Calculated properties

formula	space group	system	functional	remark	result
CdSe	No. 160	-3% strain along [1-100], no Poisson relaxation	PET-MAD-S 1.6 (machine-learned potential)	-	min. optical phonon freq. at Γ (imag. as negative) 21.99 cm^-1
TiNbCN	No. 119	-	SCAN	-	atomic volume 10.5 Å³ per atom
TiBiS2	No. 187	-	LDA (VWN)	-	magnetic moment per atom 0.00 μ_B/atom
Hf3Se4Te2	No. 156	-	HSE06+D3(BJ)	-	E_form -1.34 eV atom⁻¹
Mg2CdZnSe4	No. 8	-	PBEsol	-	bulk modulus B0 52 GPa
Ag6N2O6SeS	No. 146	-	r²SCAN	-	highest Γ-point phonon frequency of the simulation cell 995.6 cm^-1; mixing energy relative to Ag3NO3Se and Ag3NO3S in the R3c structure 1.986 meV/atom
BaPtZn	No. 194	-	OFR2	doubtful: it includes the strain energy of another functional's geometry	E_form -0.68 eV atom⁻¹
CoCu	Pm-3m	-	PBEsol	without LO-TO splitting	highest optical phonon frequency at Γ 281 cm^-1
NaGaSi	No. 129	-	PET-OMAD-S (machine-learned potential)	-	elastic stiffness constant C44 17.89 GPa; ν (Hill average) 0.322; polycrystalline longitudinal sound velocity 4.157 km/s; aggregate shear-wave velocity VS 2.131 km/s; elastic Debye temperature θD 258.7 K
PbGe4SSe4	No. 160	-	PBEsol	-	E_form -0.30 eV atom⁻¹
HgMn3STe3	Amm2	on the lattice of HgZn3STe3	MACE-MPA-0 (machine-learned potential)	-	min. optical phonon freq. at Γ (imag. as negative) 15.22 cm^-1
SrHOI	P63mc	at 6 GPa	PET-OMat-S (machine-learned potential)	-	atomic volume 20.1 Å³ per atom